First-principles data

Hg2(H4TeO6)(H6TeO6)·2H2O [No. 2] by r2SCAN+rVV10 => shear modulus 11.5 GPa, Young's modulus 29.3 GPa, Poisson ratio 0.28, density 4.53 g/cm³, hydrostatic bulk modulus 19.2 GPa, universal anisotropy index 3.2
AlZr3Mg [No. 63] by r2SCAN => states at the Fermi level per eV per atom of its element (Zr 4d) 0.92, states at the Fermi level per eV per atom of its element (Al 3p) 0.33
laihunite (Fe3Si2O8) by r2SCAN+U => mean Bader charge (Fe) 1.83 e, mean Bader charge (Si) 3.30 e, mean Bader charge (O) -1.51 e
BaPdPtSb2 [I4/mmm] by r2SCAN+rVV10 => mean Bader basin volume (Ba) 25.6 Å³, mean Bader basin volume (Pd) 22.9 Å³, mean Bader basin volume (Pt) 25.3 Å³, mean Bader basin volume (Sb) 23.9 Å³
V8Ge2C3N3 [No. 164] by r2SCAN => electrons per atom (filled shells, C 2p) 3.3, band centre from the Fermi level (filled shells, C 2p) -4.61 eV, electrons per atom (filled shells, N 2p) 4.2, band centre from the Fermi level (filled shells, N 2p) -5.76 eV
AuYAs2 [No. 64] by r2SCAN => field gradient Vzz (Y) 3.24 ×10²¹ V/m², field gradient's asymmetry (Y) 0.14
AlZnZr4C2 [No. 187] by r2SCAN => states at the Fermi level 0.65 per eV per atom
SnLa3N [No. 194] by r2SCAN+rVV10 => states at the Fermi level per eV per atom of its element (La 5d) 0.84, states at the Fermi level per eV per atom of its element (La 4f) 0.078, states at the Fermi level per eV per atom of its element (Sn 5s) 0.011, states at the Fermi level per eV per atom of its element (Sn 5p) 0.13, states at the Fermi level per eV per atom of its element (N 2p) 0.068
SnFeZr [No. 189] by r2SCAN => formation energy -0.3 eV/atom
InZn2Sr2 [No. 15] by r2SCAN => nearest neighbours (Zn–Zn) 2.58 Å, nearest neighbours (Zn–In) 2.90 Å, nearest neighbours (Sr–Zn) 3.29 Å
Be2SrK2Cl8 [No. 166] by r2SCAN shifted to the HSE06 gap => onset of direct absorption at 1 per μm 6.61 eV, calculated onset above band gap 0.14 eV, onset of direct absorption at 10 per μm 7.68 eV, direct absorption at 589 nm 0.00 per μm, efficiency of an ideal solar cell 0.5 μm thick by direct absorption 0.0 %
In(SeO3)Cl [Pbca] by r2SCAN+rVV10 => electrons per atom (filled shells, In 5s) 0.6, band centre from the valence band top (filled shells, In 5s) -5.58 eV, electrons per atom (filled shells, In 5p) 0.8, band centre from the valence band top (filled shells, In 5p) -3.50 eV, electrons per atom (filled shells, Se 4p) 2.1, band centre from the valence band top (filled shells, Se 4p) -4.62 eV